DFT results

- gallium monoarsenide (GaAs), S_As–N_As center, charge 0, spin 1/2, about Cs symmetry, nucleus: As with 4 Ga at 2.44 to 2.55 Å, 2.55 Å from the atom with the most spin, mean of 2 alike: DFT-HSE06 (remark: this charge is never the stable one; probably depends on the cell's size) CQ(⁷⁵As) 26.4 MHz, η_EFG 0.22, atomic spin population (Voronoi partitioning) 0.052 electrons, site-projected net spin of s character (PAW sphere) 0.007 electrons, local p-channel spin population (PAW-sphere projection) 0.019 electrons, atomic d spin population ρd (PAW sphere) 0.001 electrons